DFT results

compound & system & theory & indium-115 quadrupole coupling constant eQV_zz/h [MHz] & integrated spin magnetization in the atom's Voronoi volume [electrons] \\
\hline
c-indium oxide & complex formed by a Si substitutional on In and a Mo substitutional on In (Si$_\text{In}$–Mo$_\text{In}$), charge +2, spin 1, on the In site with 6 O at a mean 2.19 Å and the In site with 6 O at a mean 2.19 Å, about C1 symmetry, nucleus: In with 6 O at 2.13 to 2.29 Å, 3.34 Å from the atom with the most spin & r2SCAN on HSE06 geometries & 111 & 0.013 \\